Calculated properties

crystal & space group & system & theory & remark & result \\
\hline
HfO2 on Si(001) & - & Si dangling bond (backed by two Si and one O) (charge -1; 0.1 Å into the Si from the interface; nearest its centre are Si at 0.0 Å, O at 1.7 Å and Si at 2.4 Å) in a stack & PBEsol on HSE06 geometries & atoms' shifts narrowly missed their lab check; one small model of the interface & initial-state contribution to the defect-induced Si 2p binding-energy shift of an atom 0.0 Å from the defect's center -0.91 eV; initial-state contribution to the defect-induced O 1s binding-energy shift of an atom 1.7 Å from the defect's center -0.57 eV; mean initial-state Si 2p core-electron binding energy shift (ΔCEBE) induced by the defect on 2 atoms lying 2.4 Å from its centre -0.42 eV; initial-state contribution to the defect-induced O 1s binding-energy shift of an atom 3.2 Å from the defect's center -0.08 eV; initial-state contribution to the defect-induced Si 2p binding-energy shift of an atom 3.3 Å from the defect's center -0.29 eV; initial-state contribution to the defect-induced O 1s binding-energy shift of an atom 3.5 Å from the defect's center -0.05 eV \\
monoclinic YAl$_{3}$N$_{4}$ & Cm & Pb substitutional on Al, ordered alloy, Wyckoff position 2a, coordinated by 4 N at an average distance of 1.96 Å & DFT (r2SCAN) & - & lead Bader net charge at a total defect charge of +1 1.46 e; lead Bader net charge at a total defect charge of 0 1.09 e; lead Bader net charge at a total defect charge of -1 0.87 e; lead Bader net charge at a total defect charge of -2 0.38 e \\
amorphous SiO2 between Mo(110) electrodes with 1.8 more O per nm² & - & Mo atom (bonded to 1 O at 2.36 Å, 8 Mo at 2.52 to 3.05 Å and 1 La at 3.10 Å; bonded to the added La; in the electrode's outer plane) at La on Mo's site (1.6 Å into the amorphous SiO2 from the electrode's outer plane) in a stack & r2SCAN ΔSCF & atoms' shifts narrowly missed their lab check; one small model of the interface; the stack has a lower, rebuilt form; includes a wider rearrangement of the stack; atoms move off their sites & Mo 3d chemical shift relative to the same atom in the absence of the defect -0.42 eV \\
cubic platinum dialuminide & Fm$\bar{3}$m & - & PBEsol on rescaled r2SCAN geometries & not checked against measurements & ballistic conductance per cross-sectional area of the bulk crystal for [1$\bar{1}$0] transport at room temperature 0.890 ×10¹⁵ S/m² \\
amorphous In-Ga-Zn-O (In:Ga:Zn = 1:1:2) & - & O atom (bonded to 1 In, 1 Ga and 1 Zn; 3.57 Å from the defect) at interstitial H (charge +1; as a hydroxyl; nearest metals In at 2.7 Å, In at 2.8 Å, Zn at 2.9 Å, Zn at 2.9 Å and Ga at 3.1 Å) & DFT (r2SCAN) & not checked against measurements; a learned potential made the glass; without the cell's charged background, about 0.2 eV higher per unit of positive charge; with the core hole its sign may differ & O 1s binding energy shift in the initial-state approximation, relative to the O mean in the pristine film 0.28 eV; O 1s binding energy shift without final-state effects, relative to the same atom in the absence of the defect 0.05 eV \\
monoclinic ZrO2 & P21/c & C on O's site next to Mg on Zr's site, charge -2, at a 3-fold site of O, C1 symmetry & PBEsol at r2SCAN's lattice & - & C-O bond distance at the defect site 1.503 Å \\
non-crystalline In-Zn oxide of metal composition In:Zn = 5:1 & - & O atom (bonded to 3 In and 1 Zn at 1.98 to 2.28 Å), defect-free, melt-quenched sample 5 & LAK on r2SCAN geometries & such values missed their lab check; a learned potential made the glass & ¹⁷O quadrupole coupling C_Q (eQV_zz/h) 1.47 MHz \\
amorphous In-Ga-Zn-O (In:Ga:Zn = 4:1:1) & - & O atom (bonded to 4 In; 3.50 Å from the defect) at interstitial H (charge -1; as H on metal; nearest metals Ga at 1.6 Å, In at 2.0 Å, In at 3.1 Å, In at 3.3 Å and In at 3.4 Å) & DFT (r2SCAN) & not checked against measurements; a learned potential made the glass; usually not the lowest form at this charge; includes a lasting rearrangement of the glass; without the cell's charged background, about 0.2 eV higher per unit of positive charge; with the core hole its sign may differ & O 1s binding energy shift in the initial-state approximation, relative to the O mean in the pristine film -0.14 eV; O 1s binding energy shift without final-state effects, relative to the same atom in the absence of the defect 0.04 eV \\
amorphous In-Zn oxide (In:Zn = 1:3) & - & Zn atom (bonded to 5 O; 3.91 Å from the defect) at an O vacancy holding one H (charge -1; as H on metal; the missing O was bonded to 2 In and 2 Zn; nearest metals Zn at 2.1 Å, In at 2.2 Å, In at 2.3 Å, Zn at 2.8 Å and Zn at 3.0 Å) & DFT (r2SCAN) & such values missed their lab check; a learned potential made the glass; it may ionize in a larger cell; metals trap two of the electrons, and in HSE06 such forms are almost never as stable as charge +1 & zinc-67 quadrupolar coupling C_Q -26.6 MHz; EFG tensor asymmetry 0.37 \\
Au & Fm-3m & Be migration by the vacancy mechanism, on Au's site, paired with a vacancy of Au & PBEsol on r2SCAN geometries & the same calculation in r2SCAN missed its lab check on differences between solutes & intrinsic diffusion activation energy (equilibrium vacancies) 0.76 eV; diffusion activation energy at constant vacancy concentration 0.10 eV \\
monoclinic hafnium dioxide & - & Nb substitutional on Hf next to interstitial H, spin state with total moment 0 μB for defect charge 0 and 1 μB for defect charge -1 & hybrid DFT (HSE06) & - & configuration coordinate displacement ΔQ for the 0/-1 transition 1.75 amu^½ Å; maximum atomic displacement between charge states 0 and -1 0.18 Å \\
gaseous CoF(OH) & - & name: fluoro(hydroxo)cobalt & binary-encounter-Bethe (BEB) theory on G0W0 levels//ωB97X-D3(BJ) & not checked against measurements & Maxwellian-averaged ionization rate coefficient at an electron temperature of 2 eV 7.3e-17 m³/s; Maxwellian-averaged ionization rate coefficient at an electron temperature of 3 eV 7.6e-16 m³/s; Maxwellian-averaged ionization rate coefficient at an electron temperature of 5 eV 6e-15 m³/s; Maxwellian-averaged ionization rate coefficient at an electron temperature of 10 eV 3.6e-14 m³/s \\
single-layer ZrSe$_{2}$ stacked on polar single-layer In$_{2}$S$_{3}$ with the α-In$_{2}$Se$_{3}$ structure & - & 1x1 on 1x1, misfit strain in the polar layer, its P away from ZrSe$_{2}$, 6-coordinate side at the interface & optB86b-vdW & not checked against measurements; rough, as the gap is nearly or fully closed & calculated E$_{gap}$ 0.09 eV \\
amorphous In-Zn oxide (In:Zn = 2:1) & - & In atom (bonded to 4 O and 1 H; to 4 O without the defect; 2.07 Å from the defect) at an O vacancy holding one H (charge -1; as H on metal; the missing O was bonded to 3 In; nearest metals In at 1.7 Å, In at 2.3 Å, In at 2.5 Å, In at 3.0 Å and In at 3.0 Å) & DFT (r2SCAN) & such values missed their lab check, which had only other elements; a learned potential made the glass; the structure isn't a minimum in HSE06; it may ionize in a larger cell; metals trap two of the electrons, and in HSE06 such forms are almost never as stable as charge +1 & indium-115 quadrupolar coupling C_Q 252 MHz; EFG tensor asymmetry 0.74 \\
amorphous In-Ga-Zn oxide (In:Ga:Zn = 3:2:1) & - & In atom (bonded to 5 O; 3.97 Å from the defect) at interstitial H (charge -1; as a hydroxyl; nearest metals Ga at 2.4 Å, In at 2.8 Å, In at 3.0 Å, In at 3.2 Å and Ga at 3.2 Å) & LAK on r2SCAN geometries & such values missed their lab check, which had only other elements; a learned potential made the glass; it may ionize in a larger cell; metals trap two of the electrons, and in HSE06 such forms are almost never as stable as charge +1; includes a lasting rearrangement of the glass & indium-115 quadrupolar coupling C_Q 219 MHz \\
non-crystalline In-Ga oxide of metal composition In:Ga = 1:2 & - & O atom (neighbours Ga at 1.84 Å (which has 5 O), Ga at 1.90 Å (5 O), In at 2.12 Å (6 O)), pristine, quenched model 4, 1 eV broadening, energies calibrated against the measured ZnO peak & LAK with a full core hole on r2SCAN geometries & such values missed their lab check; a learned potential made the glass & O K-edge XANES onset energy at σ = 0.25 Mb 532.32 eV; O K-edge absorption centroid position in the 528–548 eV window 539.03 eV; energy position of peak 1 of 2 in the O K-edge X-ray absorption near-edge structure 534.1 eV; hν at the 2nd of 2 O K-edge absorption maxima 540.6 eV \\
non-crystalline Ga-Zn oxide of metal composition Ga:Zn = 5:1 & - & O atom (neighbours Ga at 1.87 Å (which has 4 O), Ga at 1.88 Å (4 O), Zn at 1.93 Å (4 O); 2.53 Å from the defect) at an O vacancy (charge 0; the missing O was bonded to 2 Ga and 1 Zn; nearest metals Ga at 1.6 Å, Ga at 1.6 Å, Zn at 2.3 Å, Ga at 2.9 Å and Ga at 3.2 Å), broadening width 1 eV, energies corrected to reproduce the experimental peak in ZnO & LAK with a full core hole on r2SCAN geometries & such values missed their lab check; a learned potential made the glass & O K-edge XANES onset energy at σ = 0.25 Mb 532.82 eV; O K-edge absorption centroid position in the 528–548 eV window 538.72 eV; energy position of peak 1 of 3 in the O K-edge X-ray absorption near-edge structure 534.2 eV; hν at the 2nd of 3 O K-edge absorption maxima 537.4 eV; hν at O K-edge XAS peak 3 of 3 545.2 eV \\
hexagonal germanium oxide & - & P substitutional on Ge next to an Y substitutional on Ge, charge +1, spin 1/2, about C1 symmetry, nucleus: Ge with 4 O at 1.71 to 1.77 Å, 4.04 Å from the atom with the most spin & hybrid DFT (HSE06) & a lower, rearranged state exists; the isotropic part lacks core polarization & ⁷³Ge hyperfine principal value A$_{1}$ (ordered by increasing magnitude) 1.05 MHz; intermediate-magnitude principal value of the ⁷³Ge hyperfine tensor 1.21 MHz; principal ⁷³Ge HFCC of greatest magnitude 1.28 MHz \\
gas-phase NiCl$_{2}$ + CH$_{4}$ → NiH(CH$_{3}$)Cl$_{2}$ oxidative addition transition state & - & triplet pathway & ωB97X-D3(BJ) & - & r(C–H) for the bond being broken 2.89 Å; breaking-bond C-H MBO 0.00; forming Ni–C bond length 2.20 Å; Mayer bond index for the forming Ni-C bond 0.50; forming Ni–H bond length 1.40 Å; Mayer bond index for the forming Ni-H bond 0.78 \\
Y_i in amorphous LaAlO$_{3}$ & - & most stable site in each amorphous cell, cell-averaged & HSE06 on r2SCAN geometries & not checked against measurements; a learned potential made the glass; charge or spin leaves the guest in some cells & (+2/+3) CTL above the VBM 3.95 eV \\
H interstitial in amorphous SnO$_{2}$ & - & - & DD-PBE0 + transition-state theory with r2SCAN prefactors & a learned potential made the glass; the activation energy is too high, to judge by measurements on In-Ga-Zn oxides & standard deviation among samples of the activation energy of the defect diffusivity D, charge +1, 100 to 400 °C 0.19 eV \\
reaction Ru(CH2CHCHCH2)(PhEt)* → Ru(PhEt)* + CH2CHCHCH2* on Ru(0001) precovered with 1.3 PhEt per nm² & - & 1.59 nm² cell, PhEt: ethylbenzene & rev-vdW-DF2 & this method missed its lab check on clean surfaces' barriers; an adsorbate's ring lies on the surface, and has nearly left its metal; the barrier may be far too high, as the path may not begin at the reactant's lowest pose; DFT didn't follow the whole path & activation energy (E$_{a}$) relative to the adsorbed reactant state 0.54 eV \\
amorphous Ga2O3 & - & Ga atom (bonded to 4 O; 3.53 Å from the defect) at interstitial H (charge -1; as H on metal; nearest metals Ga at 1.5 Å, Ga at 2.5 Å, Ga at 2.8 Å, Ga at 3.2 Å and Ga at 3.4 Å) & HSE06 on r2SCAN geometries & such values missed their lab check; a learned potential made the glass; usually not the lowest form at this charge & C_Q(⁷¹Ga) -17.8 MHz \\
interstitial oxygen in amorphous InGaZnO$_{4}$ quenched at 270 K/ps & - & at a site where it rests at charge 0 as a peroxide ion, with O bonded to Ga at 1.84 Å, Zn at 2.01 Å, and O bonded to In at 2.13 Å & DFT (r2SCAN) & a learned potential made the glass; not checked against measurements, and a related check on crystals missed; one site in one model & (−2/0) CTL above the VBM 0.29 eV \\
2H-aluminium nitride & - & Ti substitutional on Al, spin state with total moment 0 μB for defect charge +1 and 1 μB for defect charge 0 & DFT (r2SCAN) & such values missed their lab check & Franck–Condon relaxation energy in charge state +1 after a vertical transition from charge state 0 0.80 eV; mean number of phonons emitted (Huang–Rhys factor) on relaxing in charge state +1 from the charge 0 geometry 10; effective harmonic phonon energy of the q = +1 potential energy curve in the +1/0 configuration coordinate diagram 72 meV; Franck–Condon relaxation energy in charge state 0 after a vertical transition from charge state +1 0.79 eV; mean number of phonons emitted (Huang–Rhys factor) on relaxing in charge state 0 from the charge +1 geometry 11; effective harmonic phonon energy of the q = 0 potential energy curve in the +1/0 configuration coordinate diagram 67 meV \\
heavily calcium-doped GaN (P63mc, 2.78% of the gallium replaced, 1.2×10²¹ dopant atoms/cm³) & - & regularly spaced neutral dopants, constrained to the pristine r2SCAN cell, no SO coupling & LAK on r2SCAN geometries & not checked against measurements; its carriers are neither clearly free nor bound & ΔE$_{CBM}$ (doped minus undoped, host cores aligned) 0.078 eV; band-unfolding weight of the CBM state 97 %; percentage contribution of calcium to the conduction band minimum (CBM) 0.2 %; minority-minus-majority spin splitting of the conduction band minimum (CBM) 0.017 eV \\
Al(CH$_{3}$)Cl* → AlCl* + CH$_{3}$* on Rh(100) & - & - & harmonic transition-state theory on rev-vdW-DF2 & this method missed its lab check on barriers; the saddle is mainly another motion than the bond's breaking & log10 of the forward rate coefficient in s⁻¹ at 200 °C 9.4; log10 of the forward rate coefficient in s⁻¹ at 300 °C 9.8; log10 of the forward rate coefficient in s⁻¹ at 400 °C 10.1; log10 of the reverse rate coefficient in s⁻¹ per surface site at 300 °C, for unit coverages of the reacting species 6.2 \\
wurtzite zinc monoxide & P6$_{3}$mc & Pd substitutional on Zn, charge +2, spin 1, about C3v symmetry, nucleus: Zn with 4 O at 1.92 to 2.06 Å, 3.02 Å from the atom with the most spin, mean of 3 alike & PBEsol on HSE06 geometries & - & C$_{Q}$(⁶⁷Zn) 28.2 MHz; local spin population from Voronoi analysis 0.002 electrons \\
tetragonal ditantalum silicide & I4/mcm & isolated [110] wire in vacuum, 0.48 nm in diameter,, periodic Ta$_{6}$Si$_{4}$ cell of 10 atoms, current parallel to the wire, at 300 K & PBEsol on rescaled r2SCAN geometries & not checked against measurements & Sharvin conductance 1.98 G₀; ballistic electrical conductance divided by cross-section area 0.844 ×10¹⁵ S/m²; specific ballistic conductance (G/A) divided by its bulk value 2.17; relative conductivity σ/σ$_{bulk}$ (constant-τ approximation, same τ for both) 2.87; G↑/(G↑ + G↓) in the ballistic limit (↑ = majority spin) 53 % \\
amorphous In-Ga-Zn-O (In:Ga:Zn = 1:2:1) & - & O atom (bonded to 1 In and 2 Ga; to 1 In, 2 Ga and 1 Zn without the defect; 2.12 Å from the defect) at an O vacancy holding one H (charge +1; as H on metal; the missing O was bonded to 1 In and 2 Ga; nearest metals Ga at 1.8 Å, Ga at 2.2 Å, In at 3.3 Å, In at 3.4 Å and Ga at 3.5 Å) & LAK on r2SCAN geometries & such values missed their lab check; a learned potential made the glass & ¹⁷O quadrupole coupling C_Q (eQV_zz/h) -3.77 MHz \\
α-cristobalite SiO2(101) with 4.9 single silanols per nm² & - & band of the bend of OH bonded to Si (mixed with the motion of the slab's own bonds; Si-O stretch of OH bonded to Si; the lower in wavenumber of 2 such; 2 modes per cell) at the reacting site after the step O-H* + HfCl4 → O-HfCl3* + HCl, 1.6 nm² cell & DFT-PBEsol & such values missed their lab check in r2SCAN+rVV10; the product may have lower forms; less sure, as it couples to atoms that were held & mean harmonic wavenumber weighted by IR intensity 847 1/cm \\
hydroxylated α-Al2O3(0001), with 5.1 terminal OH and 5.1 bridging OH per nm² & - & surface O atom (bonded to 2 H and Al; donating an H bond to Cl; level with the adsorbate-free surface's top heavy atom; one of 2 alike) beside reacted HCl (split into Cl (with no bond to the surface) and H (on O)), coverage 0.73 per nm² & r2SCAN ΔSCF on r2SCAN+rVV10 geometries & its lab check passed, but had no case like this; other products may be lower & O 1s core-level binding energy (CLBE, from the surface's pre-adsorption vacuum level, aligned to one measured peak) 540.49 eV; oxygen 1s core-electron binding energy shift (ΔCEBE) from the same level in the substrate 3.97 eV; ΔBE_initial(O 1s) vs. substrate peak 2.68 eV; O 1s core-level shift from the substrate line (final-state part only) 1.29 eV \\